{"compound": "wurtzite AlN", "system": "substitutional silicon impurity at the aluminum site, charge 0, spin 1/2, about Cs symmetry, nucleus: Al with 4 N at 1.87 to 1.90 Å, 3.13 Å from the atom with the most spin, mean of 2 alike", "method": "DD-PBE0 on HSE06 geometries", "remark": "this charge is never the stable one; the isotropic part lacks core polarization", "isotropic hyperfine parameter a for ²⁷Al [MHz]": 26.4, "axial part b of the aluminum-27 hyperfine interaction (A∥ = A_iso + 2b) [MHz]": 1.54}